Computed values

Formula  Space group  System  observed  Method  Remark  Ionization energy [eV]
ferroelectric sodium nitrite  -  (010) slab, 8.1 Å film  -  PBE0@PBE  -  7.89
BaPbSn2F8  -  neutral vacant F site (site 3 of 4) in a sheet, 24-atom cell  -  PBEsol  doubtful  2.94
Cs4CdAsP  R3m, No. 160  (11-20) slab, 15.5 Å film  -  PBEsol  -  2.45
HgZnSSe  P3m1, No. 156  (11-20) slab, 10.1 Å film  -  rSCAN  -  5.93
ordered Sb2Se0.5Te2.5  Cm, No. 8  (010) slab, 8.5 Å film  -  PBE+D3(BJ)  -  4.62
Bi2Sb2Se3Te3  Cm, No. 8  sheet, 2 layers  -  RPBE+D3  doubtful  5.27
ordered CdSe0.2Te0.8  R3m, No. 160  (11-20) slab, 4.5 Å film  -  PBEsol  -  5.44
ordered CuCl0.5I0.5  Pmc21, No. 26  (010) slab, 14.0 Å film  -  PBE  -  5.01
cubic cesium hexaiodozirconate  -  (111) slab, 20.0 Å film  -  HSE06@PBE  -  6.11
ordered Hf0.5Zr0.5O2  I-4m2, No. 119  (100) slab, 8.0 Å film  -  PBE  -  6.71
ordered Si0.5Ge0.5  I-4m2, No. 119  (100) slab, 7.9 Å film, hydrogen-capped  -  PBE  -  4.57
RbAuS  Cmcm, No. 63  (100) slab, 13.2 Å film  -  PW91  -  4.30
B1 yttrium mononitride  -  (001) slab, 12.1 Å film  -  LDA  -  3.52
PbSnO2  P4/nmm, No. 129  sheet, 1 layer  -  PBE+D3(BJ)  doubtful  4.28
MgZn3S3Se  Cm, No. 8  (010) slab, 9.7 Å film  -  PBEsol  -  6.08
NaMo3Se3  P63/m, No. 176  (0001) slab, 8.9 Å film  -  PW91  -  4.30
Al3InP2Sb2  Cm, No. 8  (010) slab, 4.2 Å film  -  HSEsol  -  5.90
2H-gallium(III) antimonide  -  (10-10) slab, 3.8 Å film  GaSb (F-43m): ionisation energy = 4.76 eV  revPBE  -  4.71
hafnium dioxide  -  (010) film, about 8 Å thick, with Zr for the outermost Hf  -  PBE  -  3.52
HfZrSn2S8  Pm, No. 6  sheet, 2 layers  -  r2SCAN+D3(BJ)  -  6.95
Tl2O  R-3m  sheet, 1 layer  -  PBE+D3  -  4.74
NaBiTe2  R-3m, No. 166  (11-20) slab, 6.8 Å film  -  AM05  -  4.44
RbLaCl4  R-3m  (11-20) surface, 7.6 Å film  -  PBE0@PBE  -  8.48
Ge5SiAsP5  -  sheet  -  LDA  doubtful  5.85
α-elemental bismuth  -  (0001) slab, 3.9 Å film  -  r2SCAN+D4  -  4.83
titania  Pnma, No. 62  (010) slab, 3.8 Å film  TiO2 (phase not stated): ionisation energy = 7.3 eV  PBEsol  -  7.84
Mg2SnSiN4  I-4, No. 82  (100) slab, 9.4 Å film  -  PBEsol  -  5.21
AlB3N2P2  Cm  (010) surface, 6.1 Å film  -  HSE06@PBE  -  5.32
HfZrS3Se  Cm, No. 8  sheet, 2 layers  -  HSE06@PBE  -  6.47
AlIn2Ga3As6  P31m, No. 157  (10-10) slab, 12.3 Å film  -  PBEsol  -  4.99
Ga4AlPAs4  Cm, No. 8  (010) slab, 6.0 Å film  -  HSE06@PBE  -  5.54
SnSeS  Imma  (110) surface, 8.1 Å film  -  r2SCAN  -  6.05